When a neutral Ta vacancy in TaWMo (I4mm) (27-atom cell, from the pure elements) is calculated with PET-OMAD-S (machine-learned potential), the ΔE_f is 4.37 eV.
When a neutral vacancy on the tungsten sublattice (V_W) in rhombohedral MoW2N3 (R32) (pure-element reservoirs, 24-atom supercell) is calculated with revTPSS (remark: doubtful: it includes the strain energy of another functional's geometry), the ΔE_f is -1.84 eV.
When a neutral vacancy on the indium sublattice (V_In) in rhombohedral ScInO3 (R32) (pure-element reservoirs, 40-atom supercell) is calculated with PBE, the ΔE_f is 7.78 eV.
We ran LDA on a neutral bismuth self-interstitial (Bi_i) in orthorhombic CuBiSCl2 (Cmcm) (pure-element reservoirs, 30-atom supercell) and found that its ΔE_f is 3.86 eV.
We ran r²SCAN on a neutral vacancy on the tantalum sublattice (V_Ta) in trigonal WTaS4 (P-3m1) (pure-element reservoirs, 48-atom supercell) (remark: doubtful: it includes the strain energy of another functional's geometry) and found that its ΔE_f is 5.59 eV.
We ran LDA on a neutral Ge vacancy in A15 V3Ge (Pm-3n) (32-atom cell, V-rich) and found that its ΔE_f is 3.41 eV.
We ran PBEsol on neutral interstitial copper (Cu_i) in orthorhombic Y3InN4 (Pmmm) (pure-element reservoirs, 32-atom supercell) and found that its ΔE_f is 3.82 eV.
When a neutral Sr vacancy (next to 3 Se and 3 Te) in Sr3SeTe2 (P-6m2) (24-atom cell, from the pure elements) is calculated with PBEsol, the ΔE_f is 5.79 eV.
When a neutral vacancy on the selenium sublattice (V_Se) (site 2 of 3) in monoclinic Sb4SSe3I4 (Pm) (pure-element reservoirs, 24-atom supercell) is calculated with vdW-DF-cx (remark: doubtful: it includes the strain energy of another functional's geometry), the ΔE_f is 1.55 eV.
We ran LDA on a neutral gallium antisite on the indium site (Ga_In) in CuAu-ordered In0.5Ga0.5Sb (pure-element reservoirs, 32-atom supercell) (remark: doubtful: it includes the strain energy of another functional's geometry) and found that its ΔE_f is 0.15 eV.
When neutral interstitial fluorine (F_i) in diamond (C) (pure-element reservoirs, 54-atom supercell) is calculated with SevenNet-l3i5 (machine-learned potential), the ΔE_f is 9.46 eV.
When neutral interstitial hydrogen (H_i) in alpha-LiGaO2 (pure-element reservoirs, 28-atom supercell) is calculated with PBE (remark: doubtful: it includes the strain energy of another functional's geometry), the ΔE_f is 3.49 eV.
We ran PBE on a neutral Si-on-Ni antisite in PdNiSi2 (Pmn21) (32-atom cell, from the pure elements) and found that its ΔE_f is 2.49 eV.
We ran PBE on a neutral selenium antisite on the germanium site (Se_Ge) (site 1 of 2) in a sheet of GeAsSe (pure-element reservoirs, 24-atom supercell) and found that its ΔE_f is 1.91 eV.
When a neutral vacancy on the zirconium sublattice (V_Zr) in monoclinic HfZr2SnS8 (C2/m) (pure-element reservoirs, 24-atom supercell) is calculated with PBE, the ΔE_f is 6.39 eV.
We ran PET-MAD-S 1.6 (machine-learned potential) on a neutral indium self-interstitial (In_i) in orthorhombic AgInSeTe (I2_12_12_1) (pure-element reservoirs, 32-atom supercell) and found that its ΔE_f is 1.19 eV.